DFT results

crystal	case	functional	remark	mean bond distance of the stretching bonds [Å]
α-cristobalite SiO2(101) surface with 4.9 single silanol groups per nm²	band of the symmetric Si-O stretch of O bonded to two Si (mixed with the symmetric Si-C stretch of CH3 bonded to Si; rock of CH3 bonded to Si; one mode per cell) at the reacting site after the step O-H* + SiMe2(NMe2)2 → O-SiMe2(NMe2)* + HNMe2, in-plane cell area of 1.6 nm²	DFT (PBEsol)	the product may have lower forms	1.634
otherwise H-terminated Si(110)	band of the Si-H stretch of SiH bonded to three Si (2 modes per cell) at the reacting site after the step SbH3(g) → SbH2* + H* (at two bonded surface atoms (bare Si and bare Si)), in-plane cell area of 1.3 nm²	DFT (PBEsol)	the product may have lower forms	1.511